Simulation summary

PBEsol on rescaled r2SCAN geometries (VASP) predicts that oxygen interstitial at an intrinsic-type stacking fault with (111) fault plane in Si (silicon) in Fd-3m, #227 (charge 0, relative to its lowest site in the bulk) (remark: not checked against measurements) has a site energy at 0.0 Å from the fault center with 2 Si neighbors of -0.006 eV.
DD-RSH-CAM predicts that a zinc substitutional on carbon in 4H-silicon carbide (on the 2b site with 4 Si neighbours at a mean 1.88 Å) has a minimum Zn–Si interatomic distance in charge state +1 of 2.23 Å, a zinc displacement from the lattice site in the +1 charge state of 0.01 Å, a minimum Zn–Si interatomic distance in charge state 0 of 2.15 Å, a zinc displacement from the lattice site in the 0 charge state of 0.08 Å, a minimum Zn–Si interatomic distance in charge state -1 of 2.13 Å and a zinc displacement from the lattice site in the -1 charge state of 0.06 Å.
transition-state theory on HSE06-D3(BJ)//r2SCAN+rVV10 gives the reaction OH* + BuPO3H2 → O2P(OH)Bu* + H2O (BuPO3H2 = butylphosphonic acid) on wz-CoO(0001) with 5.7 bridging OH nm⁻², as a model of the native oxide on cobalt (1.40 nm² cell, gas at 10 Pa) (remark: r2SCAN+rVV10 missed its lab check on sticking probabilities; an upper limit; no saddle was found; with estimated vibrations) a log10 of the reaction probability at 250 °C of 0.0.
HSE06 on r2SCAN geometries predicts that an O atom (bonded to 3 Ga and 1 Zn; 2.90 Å from the defect) at an O vacancy (charge +2; the missing O was bonded to 1 Ga and 3 Zn; nearest metals Zn at 1.9 Å, Zn at 2.4 Å, Ga at 2.8 Å, Zn at 3.0 Å and Zn at 3.1 Å) in a-InGaZnO (In:Ga:Zn = 1:3:6) (remark: such values missed their lab check; a learned potential made the glass) has a C_Q(¹⁷O) of 2.01 MHz.